Calculated properties

pristine Ru(0001), C atom (in C8H24N4Ta; bonded to 3 H and N; one of 8 alike) of the adsorbed product of the step Ta(NMe2)5 → Ta(NMe2)4* + NMe2*, coverage 0.99 × 10¹⁴ cm⁻² / r2SCAN ΔSCF on r2SCAN+rVV10 geometries (remark: not checked against measurements; the product may have lower forms) / core-level C 1s binding-energy shift (relative to C bonded to 3 H and N in gaseous Ta(NMe2)5, after adding the adsorbate-free surface's work function): 0.08 eV
Si2H6* decomposition to SiH3SiH2* and H* on the (211) face of rhodium carrying 1.7 acetylacetonate groups per square nanometer, 1.78 nm² cell, acac: acetylacetonate / optB88-vdW//rev-vdW-DF2 (remark: the same calculation in rev-vdW-DF2 missed its lab check on clean surfaces' barriers; it may split as it lands; only an estimate, as no saddle converged) / activation barrier from the adsorbed reactant: 1.90 eV
m-HfO2, substitutional S impurity at the O site adjacent to a substitutional S impurity at the O site, charge -1, spin 1/2, on the O site with 3 Hf at a mean 2.08 Å and the O site with 3 Hf at a mean 2.08 Å, about C1 symmetry, nucleus: Hf with 7 O at 2.04 to 2.28 Å, 3.35 Å from the atom with the most spin / r2SCAN on HSE06 geometries / net spin on the atom (in its Voronoi cell): 0.057 electrons
Si3N4(0001) (β phase, OH: 6.0 nm⁻², NH: 6.0 nm⁻²), N atom (in C16H40N4Ta, which has no bond to the surface; bonded to 2 C and Ta; one of 2 alike) of reacted Ta(NtBu)(NEt2)3 (turned into C16H40N4Ta (with H from the slab, with no bond to the surface)), coverage 0.67 × 10¹⁴ cm⁻² / PBEsol ΔSCF on r2SCAN+rVV10 geometries (remark: its lab check passed, but had no case like this; the surface is metastable, as it has a lower form; other products may be lower) / core-level N 1s binding energy (from the vacuum level of the adsorbate-free surface, calibrated to one measured line): 404.09 eV / core-level N 1s binding-energy shift (relative to the substrate's own line): 1.17 eV
InF3 (01-12), ligand transfer F* + AlCl(CH3)2 → CH3* + AlFCl(CH3), which hands CH3 to a top In atom (originally bonded to 6 F; already with 2 CH3 in place of as many F), surface area of 1.17 nm² per cell / rev-vdW-DF2//r2SCAN+rVV10 (remark: r2SCAN+rVV10 missed its lab check on barriers; a higher saddle may lie on the way; a lower path may exist; other bonds change too; the barrier may be largely the molecule's release from another site) / activation barrier (from the adsorbed state): 1.72 eV / transition-state energy (relative to the separated reactants): -0.60 eV / reverse barrier (from the adsorbed products): 2.17 eV / overall barrier (largest rise from any state to a later one, desorption included): 2.53 eV
alpha-quartz SiO2 (space group P3_221, #154), substitutional Ge impurity at the Si site adjacent to Cu in an interstitial position, charge 0, spin 1/2, about C1 symmetry, nucleus: Ge with 4 O at 1.76 to 2.09 Å and 1 Cu at 2.33 Å, part of the defect, 2.33 Å from the atom with the most spin / HSE06 (remark: this charge is never the stable one; the isotropic part lacks core polarization) / isotropic ⁷³Ge hyperfine coupling a: -439 MHz / axial ⁷³Ge hyperfine coupling b (A∥ = a + 2b): -10.4 MHz
a-GaZnO (Ga:Zn = 1:5), hydroxyl's O at interstitial H (charge -1; with two electrons trapped on metals) / HSE06 on r2SCAN geometries (remark: such values missed their lab check; a learned potential made the glass; some sites may ionize in a larger cell; most sites include a lasting rearrangement of the glass; most sites are probably less stable than at charge +1) / size of the quadrupole coupling C_Q of ¹⁷O (mean over 30 sites): 5.39 MHz / size of the quadrupole coupling C_Q of ¹⁷O (lowest of 30 sites): 2.85 MHz / size of the quadrupole coupling C_Q of ¹⁷O (highest of 30 sites): 7.30 MHz / scatter (1σ) of the size of the quadrupole coupling C_Q of ¹⁷O (over 30 sites): 1.10 MHz / size of the quadrupole coupling C_Q of ¹⁷O (mean over the 5 sites where it's bonded to 1 Ga and 1 Zn): 6.04 MHz / size of the quadrupole coupling C_Q of ¹⁷O (mean over the 3 sites where it's bonded to 1 Ga and 2 Zn): 5.51 MHz
octafluorocyclobutane adsorbed on fluorinated wurtzite ZnO(10-10), with 11.9 F per nm², adsorbed without dissociation, 0.75/nm² / r2SCAN+rVV10 (remark: the surface is metastable, as it has a lower form) / deformation energy of the surface: 0.04 eV / deformation energy of the adsorbate: 0.02 eV / interaction energy of the deformed adsorbate and surface: -0.64 eV / nonlocal dispersion term of the adsorption energy: -0.33 eV
underdense amorphous InGaZnO4 of density 4.75 g/cm³, O atom (bonded to 1 In and 2 Zn; 2.72 Å from the defect) at an O vacancy with one H 4.1 Å away (charge +1; as H on metal; the missing O was bonded to 2 Ga and 1 Zn; the metals nearest to the vacant site are Zn at 2.0 Å, Ga at 2.5 Å, Ga at 3.3 Å, In at 3.6 Å and In at 3.7 Å) / r²SCAN (remark: not checked against measurements; a learned potential made the glass; includes a lasting rearrangement of the glass; without the cell's charged background, about 0.2 eV higher per unit of positive charge; with the core hole its sign may differ) / initial-state O 1s binding-energy shift (relative to its element's mean in the defect-free film): 0.07 eV / initial-state O 1s binding-energy shift (relative to the same atom without the defect): 0.31 eV
CaF2 (111), ligand transfer F* + SiHCl(CH3)2 → Cl* + SiHF(CH3)2, which hands Cl to a top Ca atom (originally bonded to 7 F), surface area of 1.52 nm² per cell / HSE06-D3(BJ)//r2SCAN+rVV10 (remark: not checked against measurements) / adsorption energy before reaction (negative if bound): -0.53 eV / reaction energy (from the separated reactants to the separated products): -0.63 eV / reaction energy (from the separated reactants to the adsorbed products, before desorption): -1.13 eV / desorption energy of the gaseous product: 0.50 eV
a-InZnO (In:Zn = 2:1), O atom (bonded to 3 In and 1 Zn; 2.35 Å from the defect) at an O vacancy (charge +2; the missing O was bonded to 3 In and 1 Zn; nearest metals Zn at 2.1 Å, In at 2.4 Å, In at 2.5 Å, In at 3.0 Å and Zn at 3.7 Å) / r²SCAN (remark: not checked against measurements; a learned potential made the glass; includes a lasting rearrangement of the glass; without the cell's charged background, about 0.2 eV higher per unit of positive charge; with the core hole its sign may differ) / initial-state O 1s binding-energy shift (relative to its element's mean in the defect-free film): 0.78 eV / initial-state O 1s binding-energy shift (relative to the same atom without the defect): 0.45 eV
pristine Cu(110), ordered monolayer of the thiol C4H10S (R-SH → RS* + ½ H2, R = butyl), coverage 3.72 molecules nm⁻², 1 per surface cell / optB88-vdW on rev-vdW-DF2 geometries (remark: not checked against measurements; without the metal adatoms that real thiolates bind; a thicker slab binds a little more weakly) / reaction energy per molecule (from the uncoated surface and the gas, negative if favourable): -1.79 eV
4H-SiC (space group P63mc), B on C's site next to Mg on Si's site, on the quasi-cubic site of C and the quasi-cubic site of Si, net spin 2 μB at charge +1 and 1 μB at charge 0, in a metastable form at charge 0 / HISS (remark: one charge is never the lowest (negative U)) / mass-weighted displacement ΔQ between the charge states (+1/0): 1.03 amu^½ Å / largest displacement of an atom between the charge states (+1/0): 0.09 Å
diamond-cubic Ge, substitutional N adjacent to substitutional Si, at the measured lattice, charge 0, spin 1/2, about Cs symmetry, nucleus: Ge with 4 Ge at 2.45 Å, 4.0 Å from the atom with the most spin, mean of 2 alike / PBEsol on HSE06 geometries (remark: the isotropic part lacks core polarization) / isotropic ⁷³Ge hyperfine coupling a: -9.34 MHz / axial ⁷³Ge hyperfine coupling b (A∥ = a + 2b): -1.71 MHz
zinc-blende InP (space group F-43m, #216), substitutional N impurity at the P site adjacent to a vacant P site, charge +1, atom: In with 1 N at 2.18 Å and 2 P at 2.53 to 2.54 Å, 2.2 Å from the defect / r2SCAN ΔSCF (remark: such values missed their lab check, which had only other elements; one k-point can split like atoms by about 0.3 eV) / core-level In 3d binding-energy shift (relative to the perfect crystal): 0.89 eV / initial-state part of the In 3d shift (relative to the perfect crystal): 0.87 eV / final-state (screening) part of the In 3d shift (relative to the perfect crystal): 0.02 eV
wurtzite Al0.67Sc0.33N(0001) capacitor with Ru(0001) electrodes under short-circuit boundary conditions, 8 cation planes thick, ordered alloy with zigzag chains of the rarer cation, hcp Ru strained to fit the film, abrupt single-domain model, with 1 N added for each outermost cation at its top interface, polarized away from the top interface, at the interface that the polarization points away from / r2SCAN+rVV10 (remark: not checked against measurements) / areal density of contacts from the film's N to the electrode's Ru: 30.1 per nm² / shortest length of contacts from the film's N to the electrode's Ru: 1.72 Å / mean length of contacts from the film's N to the electrode's Ru: 1.98 Å / areal density of contacts from the film's Sc to the electrode's Ru: 7.2 per nm² / shortest length of contacts from the film's Sc to the electrode's Ru: 3.46 Å / mean length of contacts from the film's Sc to the electrode's Ru: 3.60 Å